Simulation summary

tetragonal PtMg2SrSi(100) surface (I4mm), thickness t = 4.4 Å | r2SCAN | γ_surf 0.98 J/m²